{"compound": "NbPtPd4", "space_group": "Cmmm", "system": "(100) surface, 3.9 Å film", "method": "r²SCAN", "mean density of states in a window of roughly ±0.2 eV centred on EF [states/eV per atom]": 0.952}
{"compound": "MgScNiCu", "space_group": "#216", "system": "neutral vacant copper site (Va_Cu), 32 atoms per supercell", "method": "r²SCAN", "mean radial displacement of the defect's first coordination shell (positive outward) [angstrom]": -0.040, "displacement d_max of the most displaced host atom [angstrom]": 0.111}
{"compound": "Cu₂SiSeTe₂", "space_group": "#36", "method": "r²SCAN", "CBM effective mass [m₀]": 0.44}
{"compound": "Ag₇Al", "space_group": "#2", "system": "neutral interstitial boron atom (Bᵢ), supercell of 24 atoms, under silver-rich conditions", "method": "SevenNet-l3i5 (machine-learned potential)", "defect formation enthalpy ΔHf [eV]": 2.00}
{"compound": "NaSr₂LaS₄", "space_group": "#10", "system": "neutral vacant sulfur site (Va_S) (next to 1 La, 2 Na and 3 Sr), 32 atoms per supercell", "method": "r²SCAN", "remark": "doubtful: the moment doesn't fit the electron count, so bands are partly filled on this k-mesh", "total spin magnetic moment of the cell [μ_B]": 1.043, "maximum site-projected spin moment [μ_B]": 0.054}
{"compound": "La2CuO4", "space_group": "Cmce", "system": "Cl substituting for O (6-fold site), 1 in 16", "method": "r2SCAN+D3(BJ)", "mean density of states in a window of roughly ±0.4 eV centred on EF [states/eV per atom]": 0.126}
{"compound": "ZnHg4Se2Te3", "space_group": "Cm", "method": "MACE-MPA-0 (machine-learned potential)", "atomic volume [Å^3/atom]": 32.9}
{"compound": "Cu₅Pd₃Sn₃", "space_group": "#8", "method": "PBEsol", "remark": "doubtful: the cell and its end members may not have kept one structure", "mixing enthalpy with respect to C2/m Pd₈Sn₃ and C2/m Cu₈Sn₃ [meV/atom]": -63.41}
{"compound": "TiNb₂Ga₄", "space_group": "#139", "system": "(101) face, 4.2 Å thick", "method": "r²SCAN", "work function [eV]": 4.52}
{"compound": "gold", "space_group": "#12", "system": "copper on a lattice site (Cu_Au) (site 2 of 2), 1 out of 27", "method": "HSE03", "remark": "doubtful", "mean density of states in a window of roughly ±0.4 eV centred on EF [states/eV per atom]": 0.212}
{"compound": "Nb₄InGaC₂", "space_group": "#187", "system": "neutral niobium self-interstitial (Nbᵢ), 32 atoms per supercell", "method": "HSE06", "mean density of states in a window of roughly ±0.4 eV centred on EF [states/eV per atom]": 0.312}
{"compound": "ScInN2", "space_group": "Pmmm", "system": "neutral N vacancy (next to 2 In and 4 Sc), 24-atom cell, from the pure elements", "method": "MACE-MPA-0 (machine-learned potential)", "defect formation enthalpy ΔHf [eV]": 2.50}
{"compound": "silicon monoselenide", "space_group": "#36", "system": "atomically thin sheet, N = 3 layers", "method": "vdW-DF-cx", "calculated E_gap [eV]": 0.95}
{"compound": "orthorhombic BeSiN2", "space_group": "Pna21", "system": "Nb substituting for Si, 1 in 8", "method": "DSH", "remark": "doubtful", "calculated width of the largest electronic gap close to EF [eV]": 2.858}
{"compound": "CaScCu₂Ga₂", "space_group": "#164", "system": "(112̄0) face, 8.6 Å thick", "method": "PBEsol", "mean density of states in a window of roughly ±0.2 eV centred on EF [states/eV per atom]": 0.797}
{"compound": "Zr₂Pd₃NiAl₂", "space_group": "#156", "system": "(112̄0) face, 4.2 Å thick", "method": "SOGGA", "work function [eV]": 4.36}
{"compound": "fluorite-type platinum dialuminide", "system": "Bi substituting for Al, substitution level 1/16", "method": "r²SCAN", "mean density of states in a window of roughly ±0.4 eV centred on EF [states/eV per atom]": 0.370}
{"compound": "TiSn₂TaS₈", "system": "neutral vacant sulfur site (Va_S) (next to 2 Sn and 1 Ti) in a sheet, 36 atoms per supercell", "method": "TASK", "work function [eV]": 5.59}
{"compound": "Mn₄AuC₂As", "space_group": "#187", "system": "(112̄0) face, 4.4 Å thick", "method": "HSE06", "net spin moment [Bohr magnetons per atom]": 1.79}
{"compound": "Ca₂MgMoO₆", "space_group": "#225", "method": "HSE06", "bulk modulus K [GPa]": 152}
{"compound": "LaAlO3", "space_group": "Imma", "method": "HSE06", "lattice parameter a [angstrom]": 5.345, "lattice constant b [angstrom]": 7.551, "lattice parameter c [angstrom]": 5.365}
{"compound": "monoclinic digallium trisulfide", "system": "lithium on the gallium site (Li_Ga) (site 1 of 2), 1 out of 24", "method": "PBEsol", "substitution energy E_sub [eV]": 1.18}
{"compound": "In₄P₃As", "space_group": "#25", "system": "germanium on the arsenic site (Ge_As), 1 out of 4", "method": "HSE06", "remark": "doubtful: it includes the strain energy of another functional's geometry", "substitution energy E_sub [eV]": 1.92}
{"compound": "Rh₃Ni", "space_group": "#139", "system": "(100) face, 5.6 Å thick", "method": "PBEsol", "work function [eV]": 5.07}